DFT results

| Compound | Space group | Case | Method | Remark | Result |
|---|---|---|---|---|---|
| gas-phase oxygen transfer Rh(hfac)(CO) + N2O → RhO(hfac)(CO) + N2 | - | hfac: hexafluoroacetylacetonate | ωB97X-D3(BJ) | - | S(TS) − S(separated reactants) at 298 K and 1 bar on the triplet path -147.4 J/(mol K); ZPE correction to ΔH‡ (triplet surface, relative to separated reactants) -3.8 kJ/mol |
| nitrogen vacancy near the SiO2/GaN(1-100) interface | - | distance into GaN from interface 1: 0.5 Å, first coordination shell of 3 Ga and 1 Si | DFT-HSE06 | one site in one model; a metastable level; the defect moves or rebonds away from this site; includes a wider rearrangement of the stack; this method missed its lab check; includes rebonding | vertical charge transition level above the GaN VBM (charge +2 → +3) 0.26 eV; Franck-Condon relaxation energy in charge state +3 after the vertical transition from +2 1.82 eV; ΔQ (+3/+2) 9.9 amu^½ Å |
| amorphous SnO2 | - | reaction Sn-O + NH3 → Sn-NH2 + H-O of one molecule with one Sn-O bond, at one 2.12 Å bond picked as typical, with the attacked Sn bonded to 6 O, and the leaving O to 4 Sn at angles of 95°, 100° and 117° to the bond, in the product | r2SCAN+rVV10 | a learned potential made the glass; other bonds change too | net charge on the attacked Sn by Bader partitioning 2.53 e; net Bader charge on the departing O -1.31 e; Bader charge of the molecule-derived N -1.35 e; transferred-H Bader charge 0.64 e |
| F_O defect in amorphous InGaZnO4 | - | O site with d(O–Ga) = 1.91 Å and d(O–In) = 2.14, 2.26, 2.33 Å in the defect-free cell | DFT-r2SCAN | a learned potential made the glass; not checked against measurements; one site in one model | Fermi level, counted upwards from the conduction band minimum, at which the ion takes two electrons and parts into a neutral O vacancy and a distant ion (charge +1) 1.20 eV |
| In-Zn-O in the amorphous phase (In:Zn at. ratio 1:1) | - | Zn atom (bonded to 3 O; to 4 O without the defect; 1.70 Å from the defect) at an O vacancy holding one H (charge -1; as H on metal; the missing O was bonded to 1 In and 2 Zn; nearest metals Zn at 1.7 Å, In at 1.9 Å, Zn at 2.0 Å, Zn at 3.1 Å and Zn at 3.4 Å) | HSE06 on r2SCAN geometries | such values missed their lab check; a learned potential made the glass; it may ionize in a larger cell; metals trap two of the electrons, and in HSE06 such forms are almost never as stable as charge +1 | C_Q(⁶⁷Zn) 20.7 MHz |
| TaF5* dissociation into TaF4* and F* on Al-terminated Al3Ta(110) with 17.2 preadsorbed H atoms per nm² | - | periodic surface cell of 1.4 square nanometres | optB88-vdW//rev-vdW-DF2 | the same calculation in rev-vdW-DF2 missed its lab check on clean surfaces' barriers; the surface itself rearranges; the search may have missed a lower arrangement of the layer; may include a further rebuilding of the surface | energy barrier for the surface reaction from the adsorbed initial state 0.61 eV |
| the gas-phase ligand exchange SiH3N(CH3)2 + TiCl4 → SiH2ClN(CH3)2 + TiHCl3 | - | - | ωB97M-V//ωB97X-D3(BJ) | not checked against measurements | molar reaction enthalpy ΔrH at T = 298 K 45.9 kJ/mol; Gibbs free energy of reaction at 100 °C and 1 bar 42.1 kJ/mol; Gibbs free energy of reaction at 200 °C and 1 bar 41.4 kJ/mol; Gibbs free energy of reaction at 300 °C and 1 bar 40.7 kJ/mol; Gibbs free energy of reaction at 400 °C and 1 bar 40.0 kJ/mol |
| layer of atomic F on the Ru/Si-terminated CsCl-type RuSi(110) surface | - | 5.5 fluorine atoms per square nanometer | r2SCAN+rVV10 on rescaled rev-vdW-DF2 geometries | the same calculation in rev-vdW-DF2 missed its lab check on pure metals; metastable, as a structure with another adatom moved lies lower | mean E_ads per F from HF(g) with release of ½ H2(g), negative for exothermic adsorption -0.85 eV |
| Ga-site-doped GaN (P63mc, [Zr]/([Zr]+[Ga]) = 6.25%, N_Zr = 2.7×10²¹ cm⁻³) | - | neutral dopants on a regular lattice, r2SCAN cell of the dopant-free crystal, SOC off | LAK on r2SCAN geometries | not checked against measurements; dopant states pin the Fermi level, so the carrier count is an estimate | electron Fermi energy (EF − Ec) from the unperturbed host band structure at the same carrier concentration 1.510 eV; D(EF) for rigid bands of the pure host at matched electron density 2.5e+21 per eV per cm³ |
| a shorted capacitor of polar (Pca21) Hf0.5Zr0.5O2 (001) between Mo(110) electrodes | - | 8 cation planes thick, ordered alloy, bcc Mo strained to fit the film, abrupt single-domain model, polarization counted from cubic fluorite, with Sc in place of all the outermost cations and 1/2 O removed for each outermost cation at its top interface, polarized toward the top interface | PBEsol on r2SCAN+rVV10 geometries | the same calculation in HSE06 missed its lab check; the film became distorted at an interface | electron SBH at the interface on the tail side of the polarization vector 1.27 eV; electron SBH at the interface on the head side of the polarization vector 0.65 eV; hole injection barrier at the electrode from which the polarization points away 2.76 eV; p-type SBH (polarization into the interface) 3.37 eV |
| exchange reaction WBr5(g) + SiH(CH3)3(g) → WHBr4(g) + SiBr(CH3)3(g) | - | - | PW6B95-D3(BJ)//ωB97X-D3(BJ) | not checked against measurements; strong spin-orbit coupling is left out | ΔH‡(298 K) relative to separated reactants on the doublet surface 11.9 kJ/mol |
| wurtzite AlN | P63mc | Pt on Al's site, net spin 3 μB at charge 0 and 2 μB at charge -1 | DFT-r2SCAN | such energies were too low in their lab check | Eem^vert (e⁻ capture, initial q = 0) 1.93 eV; vertical absorption energy for exciting an electron from the defect at charge -1 to the conduction band 3.17 eV; photon energy of vertical emission on hole capture at charge -1, if radiative 1.73 eV; vertical optical ionization energy, hole to the valence band, initial charge state 0 2.98 eV |
| Mg:HfO2 in the antipolar Pbca phase, 6.25 cation% Mg, with compensating V_O on 3.12% of O sites | - | epitaxial constraint: polar phase (111), biaxial strain +2%, orientation of lowest energy for this phase, 1 SQS, Hf30Mg2O62 | r2SCAN+rVV10 | not checked against measurements | energy relative to the polar orthorhombic Pca2_1 film 1.1 meV per formula unit |
| third transition state in the aqueous cleavage of the Si-Sb bond of Si(OH)3-SbH2 (a cluster model of antimony-doped silicon) by F⁻ | - | 3 further explicit waters, etchant at 1 mol/L, associative path; at this point: H transfer | B3LYP-D4/C-PCM | - | Si–Sb distance to the leaving group 4.302 Å; imaginary frequency (absolute value) 1212 cm^-1 |
| a-SiO2 with 4.1 F atoms/nm² | - | etch step (*O)SiF3 + HF(g) + H2O(g) → *OH + H2O(g) + SiF4(g) (HF breaking the last Si-O back bond, with H2O as the proton's relay; once the site has reacted with 2 HF), surface Si with pre-reaction bonds to F of 1.56, 1.57 and 1.57 Å and to O of 1.60 Å, of which the 1.60 Å one breaks, lateral cell area 1.45 nm² | HSE06-D3(BJ)//r2SCAN+rVV10 with a ωB97M-V cluster correction | not checked against measurements; one patch of a glass that a learned potential made; one site of one small amorphous model; the surface is metastable, as it has a lower form | simultaneous adsorption energy of both reactant molecules (below zero when bound) -1.07 eV; ΣE(isolated products) − ΣE(isolated reactants) 0.02 eV; ΔE (separated reactants → adsorbed products) -0.84 eV; combined desorption energy of the two volatile products 0.87 eV |
| an N vacancy near the interface of Si3N4 on GaN(1-100) | - | 2.5 Å into the amorphous Si3N4 from interface 2, at a site bonded to 3 Si | TASK | one site in one model; the same calculation in HSE06 missed its lab check | Hubbard U of the defect level, U_eff, with q = +1 as the middle charge state 2.72 eV; Hubbard U of the defect level, U_eff, with q = 0 as the middle charge state 0.70 eV |
| CHOH on the methylcyclopentadienyl-modified Ir(111) slab (initial MeCp surface density 1.9 per nm²) | - | periodic surface cell of 1.61 square nanometres | RPBE//rev-vdW-DF2 | the same calculation in rev-vdW-DF2 missed its lab check on clean surfaces; the clean surface's cell may differ in width | change in adsorption energy relative to the clean surface (positive = weaker binding) 0.30 eV |
| a shorted capacitor of wurtzite AlN (0001) between Pt(111) electrodes | - | 8 cation planes thick, fcc Pt strained to fit the film, abrupt single-domain model, with 1/3 N added for each outermost cation at its top interface, polarized toward the top interface, at the interface that the polarization points away from | r2SCAN+rVV10 | not checked against measurements; an electrode reconstructed | areal density of contacts between nitrogen in the film and platinum in the electrode 12.0 per nm²; length of the shortest contact between nitrogen in the film and platinum in the electrode 2.15 Å; average N(film)–Pt(electrode) bond length 2.16 Å; areal density of contacts between aluminum in the film and platinum in the electrode 28.0 per nm²; length of the shortest contact between aluminum in the film and platinum in the electrode 2.82 Å; average Al(film)–Pt(electrode) bond length 3.00 Å |
| Al(CH3)Cl–F bond-breaking step Al(CH3)ClF* → Al(CH3)Cl* + F* on Al-terminated D023-ZrAl3(110) | - | - | RPBE//rev-vdW-DF2 | - | energy barrier for the surface reaction from the adsorbed initial state 0.42 eV; transition-state energy referenced to the vapour-phase reactant -0.84 eV |
| In-Zn-O in the amorphous phase (In:Zn at. ratio 1:2) | - | O atom (bonded to 3 In and 1 Zn; 2.78 Å from the defect) at an O vacancy (charge +2; the missing O was bonded to 5 Zn; nearest metals Zn at 2.0 Å, Zn at 2.1 Å, Zn at 2.1 Å, Zn at 2.5 Å and Zn at 2.5 Å) | HSE06 on r2SCAN geometries | such values missed their lab check; a learned potential made the glass; includes a lasting rearrangement of the glass; the sign means little, as η is near 1 | NQCC C_Q for ¹⁷O 2.34 MHz |
| ordered Hf0.5Zr0.5O2 | Pc | (Y_Hf–Al_Zr) defect complex, alloy with ordered site occupancies, energetically preferred defect structure taken separately for each charge | DFT-r2SCAN | not checked against measurements | lowest eigenvalue of the elastic dipole tensor in charge state -2, with the Fermi level at the VBM (positive for lattice expansion) 1.6 eV; intermediate principal value of the elastic dipole tensor (positive = expansive) for charge state -2, Fermi level at the VBM 3.5 eV; highest principal component of the elastic dipole tensor, P_max (charge state -2, Fermi level at the valence band maximum, positive for expansion of the host) 16.4 eV |
| bare θ-TaN(0001), Ta termination | - | ordered monolayer of the phosphonic acid C12H27O3P (R-PO(OH)2 → RPO3H* + ½ H2, R = dodecyl), molecular coverage 3.36 nm⁻², 1 per periodic cell | rev-vdW-DF2 | not checked against measurements; the uncoated surface has a lower, rebuilt form; a packing that reacted further is lower, so the layer may not last | energy of reaction per attached molecule starting from the unfunctionalised substrate and the gas (negative if downhill) -3.83 eV; areal reaction energy ΔE/A (uncoated surface and gas as reference, ΔE < 0 favorable) -12.9 eV/nm² |
| reaction Ru(tmm)(CO)3* → Ru(tmm)(CO)2* + CO* on Ru(10-15) precovered with 8.9 O per nm² | - | 1.69 nm² cell, tmm: trimethylenemethane | r2SCAN+rVV10//rev-vdW-DF2 | the same calculation in rev-vdW-DF2 missed its lab check on clean surfaces' barriers; the layer has a lower arrangement that the search missed; the barrier may be far too high, as the path may not begin at the reactant's lowest pose; the layer rearranges into a higher form than its reference, and a lower one may exist; the search may have missed a lower arrangement of the layer | transition-state energy referenced to the vapour-phase reactant -2.86 eV |
| hydroxylated (010) face of beta-Ga2O3 bearing 5.8 terminal and 5.8 bridging OH groups per square nanometer | - | C atom (in C8H26HfN4; bonded to 3 H and N; one of 8 alike) of reacted Hf(NMe2)4 (turned into C8H26HfN4 (with H2 from the slab, on O)), adsorbate coverage of 0.73 per nm² | PBEsol ΔSCF on r2SCAN+rVV10 geometries | its lab check passed, but had no case like this; other products may be lower | C 1s core ionization energy (relative to the vacuum level of the surface with no adsorbate, calibrated using one experimental peak) 290.76 eV |
| dissociation of adsorbed Si2H6 into adsorbed SiH3SiH2 and H on F-covered, Si-terminated tetragonal MoSi2(112) (16.9 F nm⁻²) | - | periodic surface cell of 1.24 square nanometres | harmonic transition-state theory on rev-vdW-DF2 | this method missed its lab check on clean surfaces' barriers; the layer has a lower arrangement that the search missed; the surface itself rearranges; the layer rearranges into a higher form than its reference, and a lower one may exist; may include a further rebuilding of the surface | log10 of the reactive sticking probability at 300 °C, assuming no blocking by the layer -12.5 |
| amorphous Ta2O5 with a surface OH density of 4.7 nm⁻² | - | etch step *Ta + *OH + HF(g) → *Ta-F + H2O(g) (HF turning OH into H2O), initial-state d(Ta–O) = 1.90, 1.90, 1.90, 2.04, 2.09, 2.10 Å, 1.27 nm² surface cell | r2SCAN+rVV10 | one patch of a glass that a learned potential made; the surface is metastable, as it has a lower form | calculated pre-reaction bandgap of the thin slab with surface states 3.73 eV; calculated post-step slab gap (thin slab, incl. surface states, free of gaseous products) 3.69 eV |
| MoC | P-6m2 | Ga migration by the vacancy mechanism, on Mo's site, paired with a vacancy of Mo | optB86b-vdW on r2SCAN geometries | the same calculation in r2SCAN missed its lab check | diffusion activation energy at constant vacancy concentration 2.32 eV |
| ferroelectric orthorhombic hafnium(IV) oxide | - | (H_i–Ti_Hf) defect complex, charge 0, C1 symmetry, local vibrational mode: the 2nd highest of 3, a bend or wag of H across its bond to O | RPBE at r2SCAN's lattice | - | wave number within the harmonic approximation 858 cm^-1 |
| vacant Si site near the boundary between HfO2 and a Si(001) substrate | - | 0.3 Å into the Si from interface 2, the lower (001) face of Si against HfO2, at a site bonded to 2 O + 2 Si | HISS | one site in one model; includes a wider rearrangement of the stack; not converged with the cell's size; the same calculation in HSE06 missed its lab check | Hubbard U of the defect level, U_eff, with q = -1 as the middle charge state 0.05 eV; Hubbard U of the defect level, U_eff, with q = -2 as the middle charge state 0.77 eV |
| Ga-Zn-O in the amorphous phase (Ga:Zn at. ratio 2:1) | - | O atom (bonded to 3 Ga at 1.86 to 1.93 Å), quenched sample no. 4, free of defects | DFT-r2SCAN | such values missed their lab check; a learned potential made the glass | NQCC C_Q for ¹⁷O 5.86 MHz; EFG asymmetry parameter η 0.58 |
| In-Zn-O in the amorphous phase (In:Zn at. ratio 1:3) | - | Zn atom (bonded to 4 O; 2.89 Å from the defect) at interstitial H (charge -1; as H on metal; nearest metals Zn at 1.7 Å, In at 1.9 Å, Zn at 2.2 Å, In at 2.5 Å and Zn at 2.9 Å) | DFT-r2SCAN | such values missed their lab check; a learned potential made the glass; usually not the lowest form at this charge; the sign means little, as η is near 1 | C_Q(⁶⁷Zn) -15.5 MHz; EFG asymmetry parameter η 0.96 |
| TiAl3 | I4/mmm | P migration by the interstitial mechanism, on the way P takes a site of Al and pushes that atom out, in the fastest direction, along [001], under 1 bar of P2, as if the solution stayed dilute and no compound formed | r2SCAN+rVV10 + harmonic transition-state theory on rescaled r2SCAN geometries and vibrations | not checked against measurements | common logarithm of the permeability coefficient in atoms per metre per second at 100 °C -6.2; common logarithm of the permeability coefficient in atoms per metre per second at 400 °C 4.8; common logarithm of the permeability coefficient in atoms per metre per second at 800 °C 9.9 |